[HSE03] BaCeO2F2 (11-20) surface [R3m], 4.1 Å thick: IP = 5.9 eV
[DFT-PBEsol] LiInF4 (010) surface [Pbcn], 5.9 Å thick: IP = 9.2 eV